Computed values

Calculations on the (010) surface of CoAuSi2 [Pmc21] (6.0 Å film) with PBE yield a density of states within about 0.2 eV of the Fermi level of 0.733 states/eV per atom.
With PBE, we obtain for the (10-10) face of fully lithiated graphite (LiC6) (11.2 Å film) a density of states within about 0.2 eV of the Fermi level of 0.275 states/eV per atom.
Calculations on a freestanding sheet of MoReS4 [Pmmn] (2 layers) with PBE yield a density of states within about 0.2 eV of the Fermi level of 0.455 states/eV per atom.
With r²SCAN, we obtain for a freestanding sheet of 3R-NbSe2 [R3m] (2 layers) a density of states within about 0.2 eV of the Fermi level of 0.850 states/eV per atom.
Calculations on the (11-20) surface of Ti2VCN2 [P3m1] (4.4 Å film) with PBEsol yield a density of states within about 0.2 eV of the Fermi level of 0.547 states/eV per atom.
Calculations on Sn4Ge3 [C2/m] with PBE yield a density of states within about 0.2 eV of the Fermi level of 0.474 states/eV per atom.
With LDA, we obtain for the (11-20) face of L11 NiCu (4.9 Å film) (remark: doubtful) a density of states within about 0.2 eV of the Fermi level of 1.379 states/eV per atom.
With r²SCAN, we obtain for the (100) surface of B19 TiPt [Pmma] (6.9 Å film) a density of states within about 0.2 eV of the Fermi level of 1.086 states/eV per atom.